NbWAl₁₀ (P312) was studied in vdW-DF-cx (remark: doubtful), where its D(E) averaged from about 0.4 eV below to about 0.4 eV above EF equals 0.306 states/eV per atom.
Fe₂CoCu (I4/mmm) was studied in WC, where its D(E) averaged from about 0.4 eV below to about 0.4 eV above EF equals 0.837 states/eV per atom, its spin polarization near EF equals -25.84 % and its largest atomic spin magnetic moment equals 2.545 μ_B.
Ge₃N₂P₂ (Pm) (+2% biaxial (001) strain at constant perpendicular cell length) was studied in PBE, where its D(E) averaged from about 0.4 eV below to about 0.4 eV above EF equals 0.146 states/eV per atom and its average in-plane normal stress (+ tensile, − compressive) equals 3.788 GPa.
In₆BP₅As₂ (I4mm) was studied in LAK, where its D(E) averaged from about 0.4 eV below to about 0.4 eV above EF equals 0.304 states/eV per atom.